Ta2Mo [P4/nmm, #129] / hybrid DFT (HSE06) / average DOS within approximately ±0.2 eV of the Fermi level 0.742 states/eV per atom / Hill-averaged shear modulus GH 91.82 GPa / Hill-averaged Young's modulus 242.7 GPa / single-crystal elastic constant C11 374.6 GPa / single-crystal elastic constant C12 162.8 GPa / single-crystal elastic constant C13 159.4 GPa
ZrTa2C3 [Immm, #71] / DFT-PBEsol / average DOS within approximately ±0.2 eV of the Fermi level 0.289 states/eV per atom
Y2Sc2Si2N [I4/mmm, #139], keeping the Y2Sc2Ge2N lattice / BEEF-vdW / average DOS within approximately ±0.2 eV of the Fermi level 0.846 states/eV per atom
ZrTa2MoSi2 [Cm] / hybrid DFT (HSE06) / average DOS within approximately ±0.2 eV of the Fermi level 0.418 states/eV per atom
Ga5As2Sb3 [R-3m], on the lattice of In5As2Sb3 / DFT (r2SCAN) (remark: doubtful: this method may have relaxed the cell to another structure than the given one) / average DOS within approximately ±0.2 eV of the Fermi level 0.504 states/eV per atom
cobalt monoboride (CoB) [Pnma, #62], applied [001]–[010] shear of +3% / DFT (r2SCAN) / average DOS within approximately ±0.2 eV of the Fermi level 0.198 states/eV per atom / total energy per atom referenced to zero strain 4.837 meV atom⁻¹ / shear stress σs 6.801 GPa
TiCu2Si [P4/mmm, #123] / DFT-PBEsol / average DOS within approximately ±0.2 eV of the Fermi level 0.604 states/eV per atom / mean Fermi velocity ⟨vF⟩ 3.661 10⁵ m/s / Hill-averaged shear modulus GH 74.03 GPa / Hill-averaged Young's modulus 192.2 GPa / single-crystal elastic constant C11 235.5 GPa / single-crystal elastic constant C12 142.5 GPa
TaZr2SiC4 [P3m1], at 4.5 GPa / DFT (r2SCAN) / average DOS within approximately ±0.2 eV of the Fermi level 0.433 states/eV per atom
lanthanum trialuminide (LaAl3) [Pmmn, #59] / rev-vdW-DF2 / average DOS within approximately ±0.2 eV of the Fermi level 0.361 states/eV per atom
SrMoF6 [I4/m], +2% uniaxial strain along [110], other dimensions held / DFT-PBEsol / average DOS within approximately ±0.2 eV of the Fermi level 0.967 states/eV per atom / spin polarization ratio near the Fermi energy 100 % / maximum local spin moment 1.237 Bohr magnetons
Ca2PtSn [P4/mmm, #123] / HISS (remark: doubtful) / average DOS within approximately ±0.2 eV of the Fermi level 0.288 states/eV per atom / mean Fermi velocity ⟨vF⟩ 8.133 10⁵ m/s
Mg4RhCu [I422, #97] / DFT-PBEsol / average DOS within approximately ±0.2 eV of the Fermi level 0.240 states/eV per atom
HfTi2C [Cmmm, #65] / DFT (r2SCAN) / average DOS within approximately ±0.2 eV of the Fermi level 0.714 states/eV per atom / mean Fermi velocity ⟨vF⟩ 3.069 10⁵ m/s / Hill-averaged shear modulus GH 75.93 GPa / Hill-averaged Young's modulus 193.1 GPa / Poisson's ratio from the Hill-averaged bulk and shear moduli 0.271 / polycrystalline longitudinal sound velocity 5.637 km s⁻¹
WPd2Ag [P4/mmm] / DFT-PBEsol / average DOS within approximately ±0.2 eV of the Fermi level 0.489 states/eV per atom / mean Fermi velocity ⟨vF⟩ 5.884 10⁵ m/s / Hill-averaged shear modulus GH 80.42 GPa / Hill-averaged Young's modulus 212.5 GPa / single-crystal elastic constant C11 366.4 GPa / single-crystal elastic constant C12 93.76 GPa
TiAl2 [Cmcm, #63] / DFT-PBEsol / average DOS within approximately ±0.2 eV of the Fermi level 0.730 states/eV per atom
Ti2NbCu [Fm-3m, #225] / DFT (r2SCAN) / average DOS within approximately ±0.2 eV of the Fermi level 0.896 states/eV per atom / mean Fermi velocity ⟨vF⟩ 2.778 10⁵ m/s / free-carrier plasma energy averaged over all directions 3.890 eV / direction-averaged ρλ 10.38 10⁻¹⁶ Ω m²
Pd2AgSn [Fm-3m, #225] / hybrid DFT (HSE06) / average DOS within approximately ±0.2 eV of the Fermi level 0.303 states/eV per atom / mean Fermi velocity ⟨vF⟩ 11.90 10⁵ m/s
InNiF6 [R-3, #148], +3% strain along [0001], no Poisson relaxation / N12 / average DOS within approximately ±0.2 eV of the Fermi level 0.498 states/eV per atom / spin polarization ratio near the Fermi energy 100 % / maximum local spin moment 0.795 Bohr magnetons
Y2PtCu [P4/mmm, #123] / N12 / average DOS within approximately ±0.2 eV of the Fermi level 0.658 states/eV per atom / mean Fermi velocity ⟨vF⟩ 5.677 10⁵ m/s
LaIrIn5 [P4/mmm, #123] / DFT-PBEsol / average DOS within approximately ±0.2 eV of the Fermi level 0.333 states/eV per atom
SrMgCu2 [R3m, #160] / hybrid DFT (HSE06) / average DOS within approximately ±0.2 eV of the Fermi level 0.400 states/eV per atom / mean Fermi velocity ⟨vF⟩ 7.183 10⁵ m/s
NiAu [P4/nmm], at 4 GPa / WC / average DOS within approximately ±0.2 eV of the Fermi level 1.040 states/eV per atom / mean Fermi velocity ⟨vF⟩ 2.386 10⁵ m/s / spin polarization ratio near the Fermi energy -61.22 % / maximum local spin moment 0.505 Bohr magnetons
Zr2AuAg [I4/mmm, #139], keeping the Zr2AuZn lattice / DFT-PBEsol / average DOS within approximately ±0.2 eV of the Fermi level 0.977 states/eV per atom / mean Fermi velocity ⟨vF⟩ 5.236 10⁵ m/s / Drude plasma energy ħω_p along the c axis 6.179 eV / direction-averaged ρλ 6.309 10⁻¹⁶ Ω m² / ρ0λ within the basal plane 5.678 10⁻¹⁶ Ω m² / ρ0λ along c 8.112 10⁻¹⁶ Ω m²
BaPdSnSi2 [I4mm, #107], applied [001]–[110] shear of +1.5% / OFR2 / average DOS within approximately ±0.2 eV of the Fermi level 0.359 states/eV per atom / total energy per atom referenced to zero strain 0.797 meV atom⁻¹ / shear stress σs 0.697 GPa